Computed values

| Formula | Symmetry | Case | Functional | Remark | Result |
|---|---|---|---|---|---|
| thenardite (Na2SO4) | Fddd | - | HSE06@PBE | - | calculated widest gap near the Fermi level 7.159 eV; calculated gap between filled and empty levels 7.159 eV |
| FeSi2 | Fm-3m | (111) surface, 9.3 Å film | DFT (PBE) | - | surface energy 1.34 J/m2 |
| Sc2CS | P3m1 | (11-20) facet, 5.7 Å thick layer | WC | - | ionization energy 3.53 eV |
| YbGePI | R3m | sheet, 1 layer | rev-vdW-DF2 | doubtful; 4f levels left out | electron affinity 4.77 eV |